Calculated properties

According to r2SCAN meta-GGA, the (0 0 1) face of Li4CaO (lithium calcium oxide) (I4/mmm) (remark: on the CaO side of (001), N next to Ca, H to Ca and O) has a barrier to splitting adsorbed NH3 in r2SCAN of 0.38 eV and a transition-state energy for splitting NH3 in r2SCAN of -0.13 eV.

According to r2SCAN+rVV10, NiTe3 (nickel telluride) (Pnnm) has a shear modulus of 25 GPa and a Young's modulus of 64 GPa.

At the r2SCAN meta-GGA level, Nb3O4N2 (I4/mcm) shows a magnetic moment of 0.00 μB per atom.

At the r2SCAN+rVV10 level, PbBe4Hf4Te4 (lead beryllium hafnium telluride) (C2/m) shows a formation energy of -0.51 eV per atom.

According to r2SCAN meta-GGA, FeCo3B2 (Fmm2) has a bulk modulus of 272 GPa.

According to HSE06 hybrid DFT, BaBAsO5 (P3_121) (carriers: electrons) has a least vertical distance from the electrons' band to the next, near its edge, in HSE06, up to 5 eV of 1.45 eV.

At the HSE06 hybrid DFT level, Be3TeSe2 (Cc) shows a theoretical band gap of 3.00 eV.

At the r2SCAN meta-GGA level, the (10-10) face of intermetallic NaPt2Cu3 (P6/mmm) shows an adsorption energy of whole H2O in r2SCAN of -0.51 eV.

According to r2SCAN meta-GGA, the (10-12) face of LaNiSnH2 (lanthanum nickel tin hydride) (P6_3/mmc) (ISPIN = 1) has a surface energy of 1.05 J/m².

At the r2SCAN meta-GGA level, CsSc2Te2 (cesium scandium telluride) (I4/mmm) shows a volume of 34.8 Å³ per atom.

According to PBE0, Cs5Sr2Ta2O8F3 (R-3m) has a theoretical least direct gap of 5.76 eV, a density of 4.53 g/cm³ and an energy above competing phases of -13 meV/atom.

According to r2SCAN+rVV10, ordered Hg0.8Cd0.2Te0.2S0.8 (I-4) has a shear modulus of 14 GPa and a Young's modulus of 38 GPa.

At the r2SCAN meta-GGA level, MoO3 (molybdenum trioxide) (P2/c) shows a bulk modulus of 34 GPa.

At the r2SCAN, with faces that a learned potential relaxed and DFT didn't level, YO(OH) (P21/m) shows a formation energy of a 5 nm particle, from slabs that a learned potential relaxed and DFT didn't of -2.795 eV per atom.

According to r2SCAN+rVV10, rock-salt SrTe (Fm-3m) has a formation energy of -2.04 eV per atom.

According to G0W0 from HSE06 (with r2SCAN's spin-orbit coupling added), ordered Hg0.6Zn0.4BeTe2 (C222) (start: HSE06) has a least direct gap by G0W0 from HSE06 with spin-orbit coupling of 2.24 eV and an excess of the least direct gap over the band gap by G0W0 from HSE06 with spin-orbit coupling of 0.05 eV.

At the r2SCAN meta-GGA level, the (11-22) face of CaAs (calcium arsenide) (P-62m) shows a surface energy of 0.82 J/m².

At the r2SCAN meta-GGA level, CuBe2GaTe4 (copper beryllium gallium telluride) (I-4) shows a theoretical least direct gap of 1.29 eV.

At the PBEsol ΔSCF level, Cs3Y2I9 (C2/c) shows a Stokes shift of Ce³⁺ of 0.58 eV.

According to r2SCAN meta-GGA, CaTa2O6 (calcium metatantalate) (R3) has a density of 7.01 g/cm³, an energy above competing phases of 79 meV/atom and a cohesive energy of 7.08 eV/atom.

According to r2SCAN+rVV10, ordered TaGa2.5Al0.5 (I-4m2) has a magnetic moment of 0.00 μB per atom.

At the HSE06 hybrid DFT level, Sr2CaFeSi4O12 (C2) shows a theoretical band gap of 4.02 eV.

According to r2SCAN meta-GGA, GdBiO3 (gadolinium bismuth oxide) (P4_2/m) has a density of 7.63 g/cm³, an energy above competing phases of 44 meV/atom and a cohesive energy of 5.46 eV/atom.

According to DFT (PBEsol), Na3Ca2NbO6 (Fddd) has a shear modulus of 58 GPa and a Young's modulus of 142 GPa.

According to r2SCAN+rVV10, the (110) surface of Bi2CdZnO4BrCl (Pm) has a surface energy of 0.59 J/m².

According to r2SCAN+U, Sr2Fe2GeO7 (P2_1) has a volume of 14.9 Å³ per atom.

At the r2SCAN meta-GGA level, the (1 3 0) face of Ti3SiO (Cmcm) shows a work function of 3.89 eV.

According to the study of a defect (r2SCAN+rVV10, against HSE06's band edges), a hydrogen interstitial defect (H_i) in CuGe2BP4 (I-4) has a defect's formation energy in mid-gap, under the growth that favours it of 1.94 eV.

According to r2SCAN meta-GGA, intermetallic Zr4Mn3Fe3Ni2 (R-3m) (remark: the magnetic order is undecided) has a magnetic moment of 0.70 μB per atom.

At the r2SCAN meta-GGA level, ScMgHf14C8N8 (Pm) shows a magnetic moment of 0.00 μB per atom.

At the r2SCAN meta-GGA level, Cu3AuO4 (copper gold oxide) (P2/m) shows a shear modulus of 26 GPa and a Young's modulus of 74 GPa.

According to r2SCAN meta-GGA, Ni16Pt15AuGe7Si24B (P1) has a shear modulus of 78 GPa and a Young's modulus of 204 GPa.